Computed values

formula  symmetry  system  theory  E$_{vac}$ − E$_F$ [eV]
Fe2CuGe2  Pmma  (211) surface  r2SCAN meta-GGA  4.54